DFT results

- TiB2 [P6/mmm], Mg in solid solution, chemical potentials bounded by the elemental phases or spontaneous vacancy formation, competing compounds not considered: PBEsol on r2SCAN geometries (remark: the same calculation in r2SCAN missed its lab check; may not be converged with the cell's size; this route is in doubt) equilibrium E_a for Ti-vacancy-assisted diffusion from the ground-state site, Ti-rich 11.59 eV, equilibrium activation energy for diffusion by the Ti vacancy mechanism, relative to its most stable site (B-rich limit) 8.20 eV